Calculated properties

At the r²SCAN level, P substituting for Al at the Σ7 (321)[-111] symmetric tilt grain boundary in CsCl-type NiAl (1.09 solute atoms per nm²) (remark: not checked against measurements) shows a segregation energy at the most favourable site relative to the corresponding bulk NiAl site, negative if bound of -1.02 eV.